At the r2SCAN level, rhombohedral SrPt2In [No. 166] shows a width of hyperbolic range of 0.17 eV and a mean interband ε2 from 800 to 2500 nm of 25.